1. cubic aluminum phosphide, +0.75% biaxial strain in the (001) plane: PET-OMAD-S (machine-learned potential) lowest ω_opt(Γ) (< 0 if imaginary) 427.0 cm-1
2. Sn3SiGe4 in P3m1, No. 156, +1% biaxial strain in the (0001) plane: GGA-PBE strain along the (0001) plane normal -0.382 %